First-principles data

HgCs4F4 [I4/mmm] | r2SCAN+rVV10 | calculated band gap: 2.57 eV
Re4AsP3 [R3] | r2SCAN meta-GGA | bulk modulus: 197 GPa